crystal; symmetry; system; functional; remark; result
B–F bond rupture in [B(OH)2F-F]⁻ on reaction with OH⁻ under aqueous conditions; -; 1 M etchant, +3 explicit H2O, dissociative route; LC-ωPBE-D3(BJ)/SMD//B3LYP-D4; "this method missed its lab check; continuum solvation is poor at so high a charge"; "Gibbs free energy barrier at 25 °C (largest rise from the reactants or any preceding minimum) 86.3 kJ mol⁻¹; log10 of the reaction rate per bond in 1/s from the Eyring equation at 25 °C with 1 M etchant -2.3"
polar orthorhombic (Pca21) HfO2 with Al on 6.25% of the cation sites and compensating vacancies on 1.56% of the O sites; -; (111) film at +1% biaxial strain, one quasi-random Hf30Al2O63 cell, single domain, axis 1 the long one and 3 along the polarization as counted from fluorite; DFT-PBEsol; not checked against measurements; "e33 piezoelectric coefficient -1.34 C/m²; e31 piezoelectric coefficient -2.23 C/m²; e32 piezoelectric coefficient -1.65 C/m²; e15 piezoelectric coefficient -0.42 C/m²; e24 piezoelectric coefficient 0.78 C/m²"
gaseous Pt(CO)3(PH3); -; name: tricarbonyl(phosphine)platinum; PBE0-D3(BJ)//ωB97X-D3(BJ); not checked against measurements; "vertical ionization energy 8.47 eV; ionization energy (adiabatic) 7.72 eV; adiabatic electron affinity (AEA) with the anion as a loose complex of fragments 0.90 eV; anion VDE (anion is a weakly bound complex of fragments) 1.58 eV"
rutile titanium(IV) oxide; -; Si-for-Ti substitution (Si_Ti); DFT (r2SCAN); -; "unpaired-electron count n_unp at a net charge of +2 0.0; unpaired-electron count n_unp at a net charge of +1 1; unpaired-electron count n_unp at a net charge of 0 0.0"
non-crystalline Si3N4 with 4.3 surface NH2 and 4.3 surface NH per square nanometer; -; "reaction N-H* + HfCl4 → N-HfCl3* + HCl at a full inhibitor layer of hexafluoroacetylacetone (enol) (bound by Hhfac + NH2* → C5HO2F6* + NH3; 1.7 per nm²), less one molecule per cell,, 1.16 nm² surface unit cell, gas-phase pressure of 10 Pa"; transition-state theory on rev-vdW-DF2//r²SCAN+rVV10; "not checked against measurements; an unconfirmed saddle; its edge-sharing tetrahedra may be unusually reactive; one patch of a glass that a learned potential made; the slab has a lower form; with estimated vibrations"; "log10 of net reaction events per site per second at 150 °C, disregarding competing reactions -2.2; log10 of net reaction events per site per second at 250 °C, disregarding competing reactions 0.7; log10 of net reaction events per site per second at 350 °C, disregarding competing reactions 1.4"
V_Ni on the Al/Ni-terminated (211) surface of CsCl-type NiAl; -; ideal truncation of the bulk crystal; RPBE + transition-state theory with r²SCAN vibrations; "the same calculation in r2SCAN missed its lab check on pure metals' adatoms; a lower path may exist"; "log10 of the defect diffusion coefficient in cm²/s at 300 °C perpendicular to [01-1] -17.8; log10 of the mass-transfer surface diffusivity δ_s·D_s in cm^3/s across [01-1] at 100 °C, stoichiometric composition -39.2; log10 of the mass-transfer surface diffusivity δ_s·D_s in cm^3/s across [01-1] at 300 °C, stoichiometric composition -28.2; log10 of the mass-transfer surface diffusivity δ_s·D_s in cm^3/s across [01-1] at 400 °C, stoichiometric composition -25.1"
8-formula-unit BaTiO3 perovskite supercell with 3 Zr substituted for Ti; -; a single stress-free quasirandom cell with Cm symmetry, pseudocubic lattice constants a ≤ b ≤ c; PBEsol on r²SCAN+rVV10 geometries; not checked against measurements; "mean Ba Born charge Z* parallel to a 2.75 e; average Born effective charge of Ba along the b axis 2.79 e; ⟨Z*_cc⟩ of Ba 2.79 e; mean Zr Born charge Z* parallel to a 6.59 e; average Born effective charge of Zr along the b axis 6.41 e; ⟨Z*_cc⟩ of Zr 6.41 e"
SiBr2Cl2* → SiBr2Cl* + Cl* on Si-terminated TiSi(210) (b < c < a); -; -; RPBE//rev-vdW-DF2; not checked against measurements; ΔE_rxn (species adsorbed separately) -1.40 eV
transition state (HfCl4 + SiF(OH)(OSiH3)2 → Hf(OSiF(OSiH3)2)Cl3 + HCl, gas phase); -; "singlet path; second reactant: a molecular model of a silanol beside a fluoride; surface modeled: silica"; ωB97X-D3(BJ); another of the model's groups binds in the highest saddle, which may lie too low; "abs(ν_imag) 550 cm⁻¹; Hf–O distance for the extra bond between the two reactants 2.36 angstrom; Mayer bond order for the additional inter-reactant Hf-O bond 0.27; Hirshfeld charge of the first reactant fragment 0.01 e"
interstitial H near the interface of amorphous Al2O3 on β-Ga2O3(-201); -; host a-Al2O3, depth from interface 1: 5.3 Å, bonded neighbors: 1 O at q = +1, 2 Al at q = -1; hybrid DFT (HSE06); "one site in one model; one charge is only metastable; this method missed its lab check; includes rebonding"; configuration-coordinate difference ΔQ between the +1 and -1 charge states 10.5 amu^½ Å
reaction Al(hfac)I* → Al(hfac)* + I* on Al-terminated θ-CuAl2(001); -; hfac: hexafluoroacetylacetonate; RPBE//rev-vdW-DF2; this method puts whole depositions too far uphill; ΔE_rxn (species adsorbed separately) 0.64 eV
gas-phase reaction Hf(CH2SiMe3)(NMe2)3 → Hf(NMe2)3 + CH2SiMe3; -; -; a collision-limit estimate on ωB97M-V//PBE0-D3(BJ); not checked against measurements; "log10 of the upper limit to the high-pressure-limit rate constant (s⁻¹) at 200 °C -18.5; log10 of the upper limit to the high-pressure-limit rate constant (s⁻¹) at 300 °C -11.6; log10 of the upper limit to the high-pressure-limit rate constant (s⁻¹) at 400 °C -6.8"
Σ11(332) [1-10]-axis symmetric tilt boundary in face-centered cubic iridium; -; -; PBEsol + Landauer transport; the same calculation in r2SCAN missed its lab check; "resistance-area product 0.478 fΩ m²; mean electron reflection probability 48.2 %; area-normalized Landauer conductance 1.007 ×10¹⁵ S/m²"
gas-phase dissociative ionization e⁻ + GeMe(OH)2 → GeMe(OH)⁺ + OH + 2 e⁻; -; -; ωB97M-V//ωB97X-D3(BJ); not checked against measurements; thermochemical threshold E_th(0 K) 11.11 eV
dissociative electron ionisation of an isolated CF3CH2CF3 molecule giving neutral CF3CH2CF2, F⁺ and 2 outgoing electrons; -; parent molecule: 1,1,1,3,3,3-hexafluoropropane; r²SCAN-D4//ωB97X-D3(BJ); -; thermochemical threshold E_th(0 K) 22.74 eV
H3PO4-mediated Si–O bond scission in the SiO2 model cluster Si(OSiH3)F2-OSiH3 in water; -; 1 M etchant, 3 more waters treated explicitly, associative channel; r²SCAN-D4/SMD//B3LYP-D4; this method missed its lab check; "Gibbs free energy barrier at 25 °C (largest rise from the reactants or any preceding minimum) 54.8 kJ mol⁻¹; log10 of the reaction rate per bond in 1/s from the Eyring equation at 25 °C with 1 M etchant 3.2"
CHFI2⁻(g) → CFI2(g) + H⁻(g); -; -; ωB97M-V//ωB97X-D3(BJ); not checked against measurements; energy change on dissociation at 0 K 4.48 eV
SnS-structured monolayer SnSe; -; at -2% strain along the zigzag axis with the other axis held, in a form with no polar shift, on the polar form's lattice; HSE06 on r²SCAN+rVV10 geometries; not checked against measurements; energy measured from that of the polar phase 64.75 meV per 4-atom cell
T-phase (P42/nmc) ZrO2 (112) film with 8 layers of metal ions and vacuum on both sides; -; indexed in a 3.6 × 3.6 × 5.2 Å basis, double-sided NH3 adsorption, 1 per side per 37 Å² cell; r²SCAN+rVV10; "not checked against measurements; it may have no barrier to the lower form; sensitive to the arrangement of H; only metastable"; "bond length averaged over cation layer 7 counting inward from the surface with the higher vacuum level E_vac 2.121 angstrom; bond length averaged over cation layer 8 counting inward from the surface with the higher vacuum level E_vac 2.102 angstrom"
CoTa2; I4/mcm; relaxed using the r2SCAN functional; r²SCAN with spin–orbit coupling; -; Fermi velocity averaged over the Fermi surface 2.97 ×10⁵ m/s
reduced-density amorphous InGaZnO4 (ρ = 4.75 g cm⁻³); -; "O vacancy holding one H (charge 0; as H on metal; the missing O was bonded to 2 In, 1 Ga and 1 Zn; nearest metals Zn at 2.0 Å, Ga at 2.2 Å, In at 2.6 Å, In at 2.9 Å and Ga at 3.2 Å)"; HSE06 on r²SCAN geometries; "not checked against measurements; a learned potential made the glass; this form is never the stable one in HSE06"; "rms width of the whole ESR spectrum from In, Ga and H hyperfine coupling 744.3 mT; root-mean-square width of the entire electron spin resonance spectrum arising from indium, gallium and hydrogen hyperfine interactions (neglecting the nucleus that broadens it most) 32.2 mT; participation ratio (PR) of the spin density as a fraction of a roughly 170-atom cell 0.019"
adsorbate-free GaAs(001)-β2(2×4); -; "reaction AsH2C(CH3)3(g) → AsHC(CH3)3* + H* (dissociative adsorption; AsHC(CH3)3 goes to the Ga atom and H to the As atom) at a threefold atom at the trench's edge and the dimer atom that it bears (bare Ga and bare As), periodic surface cell, 2.55 nm²"; ωB97M-V//r²SCAN+rVV10; not checked against measurements; "adsorption energy of the reactant before it reacts (negative values mean binding) -1.21 eV; reaction energy ΔE, separated reactants → product -1.00 eV"
CCHCHCC* → CCHCHC* + C* on Ru(0001); -; -; non-spin-polarized r²SCAN+rVV10//rev-vdW-DF2 in VASP; "the same calculation in rev-vdW-DF2 missed its lab check; these minima needn't be the lowest"; "forward reaction barrier relative to the local minimum directly before the TS 0.868 eV; E_TS − E(local minimum just after the TS) 1.574 eV"
hydroxylated monoclinic HfO2(-111), with 2.3 terminal OH and 2.3 bridging OH per nm²; -; band of the O-H stretch of hydrogen-bonded OH bonded to two Hf (3 modes per cell) at the reacting site before the step O-H* + HfI4 → O-HfI3* + HI, 1.3 nm² cell; DFT-PBEsol; "not checked against measurements; rough, from few k-points"; in-plane IR intensity per cell (x + y) 7500 km/mol